DFT results

## Au1 Ni2 Sb2 Sn2 [R-3m, rhombohedral]
r2SCAN results
Ni 3d partial density of states at the Fermi level per eV per Ni atom: 0.50
Au 5d partial density of states at the Fermi level per eV per Au atom: 0.12
Sn 5s partial density of states at the Fermi level per eV per Sn atom: 0.12
Sn 5p partial density of states at the Fermi level per eV per Sn atom: 0.35
Sb 5s partial density of states at the Fermi level per eV per Sb atom: 0.11
Sb 5p partial density of states at the Fermi level per eV per Sb atom: 0.32